First-principles data

Formula  Case  Functional  Remark  Result
α-cristobalite SiO$_{2}$(101) surface with 4.9 single silanol groups per nm²  band of the C-H stretch of CH2 bonded to two C (the higher in wavenumber of 2 such; one mode per cell) at the reacting site after the step Ru(chd)(CO)3 → Ru(chd)(CO)2* + CO (chd = 1,3-cyclohexadiene), 1.6 nm² cell  rev-vdW-DF2  not checked against measurements; the product may have lower forms  IR band intensity per simulation cell (electric field along the surface normal) 0.9 km/mol
otherwise H-covered Si(111)  band of the rock of BH3 bonded to Si (2 modes per cell) at the reacting site after the step B2H6(g) → BH3* + BH3(g) (at two neighbouring top atoms (bare Si and bare Si)), 1.2 nm² cell  rev-vdW-DF2  not checked against measurements; the product may have lower forms  IR band intensity per simulation cell (electric field along the surface normal) 5.3 km/mol
a-HfO$_{2}$ terminated by OH at an areal density of 6.7 nm⁻²  band of the O-H stretch of hydrogen-bonded OH bonded to two Hf (the lower in wavenumber of 2 such; one mode per cell) at the reacting site after the step O-H* + O-HfCl3* → (O)2HfCl2* + HCl (earlier: HfCl4 binds at O-H and loses Cl as HCl), 1.2 nm² cell  r2SCAN+rVV10  not checked against measurements; one small patch, and a learned potential made the glass; the product may have lower forms  IR band intensity per simulation cell (electric field along the surface normal) 33 km/mol
bare Ru(0001) surface  band of the antisymmetric deformation of CH3 bonded to Ru and Si (the lower in wavenumber of 2 such; 2 modes per cell) at the reacting site before the step SiMe3* → SiMe2* + Me* (earlier: SiMe3(NMe2) dissociates at its bond to NMe2), 1.0 nm² cell  r2SCAN+rVV10  not checked against measurements  IR band intensity per simulation cell (electric field along the surface normal) 0.7 km/mol
NH$_{2}$/NH-terminated β-Si$_{3}$N$_{4}$(0001) (6.0 NH$_{2}$ nm⁻², 6.0 NH nm⁻²)  band of the symmetric N-H stretch of weakly hydrogen-bonded NH2 bonded to Hf and Si (the lower in wavenumber of 2 such; one mode per cell) at the reacting site before the step N-HfCl(NH2)2* + NH3 → N-Hf(NH2)3* + HCl (earlier: HfCl4 binds at N-H and loses Cl as HCl, then NH3 replaces the grafted group's Cl with NH2, releasing HCl (twice)), 1.5 nm² cell  DFT-PBEsol  not checked against measurements; rough, from few k-points  absolute IR intensity A per cell (E ∥ surface, both directions summed) 24 km/mol